We ran PBE0-D3(BJ)//ωB97X-D3(BJ) on the reaction CH3CF3(g) → CF3CH2(g) + H(g) (parent molecule: 1,1,1-trifluoroethane) (remark: not checked against measurements) and found that its bond dissociation energy D_0 is 4.35 eV.